DFT results

alpha-cristobalite SiO₂ (101) surface carrying 4.9 × 10¹⁴ single silanols/cm², band of the Si-O stretch of OH bonded to Si (mixed with the motion of the slab's own bonds; 2 modes per cell) at the reacting site after the step O-H* + Si(nPr)Cl3 → O-Si(nPr)Cl2* + HCl, 1.6 nm² per periodic cell by PBEsol (remark: not checked against measurements; the product may have lower forms; rough, from few k-points) => IR intensity per cell summed over both in-plane directions 110 km/mol